alpha-Al2O3, H_O center, charge state +1, free-carrier scattering neglected, defect concentration 1 × 10²⁰ cm⁻³, T = 300 K, RTA by PBEsol (partly with r2SCAN force constants) + T-matrix and Boltzmann transport (remark: the same calculation in r2SCAN missed its lab check on dopants that give free carriers; the defect's scattering is probably a little low) => 50% accumulation frequency of the lattice thermal conductivity 4.6 THz, phonon MFP at 50% thermal conductivity accumulation 50 nm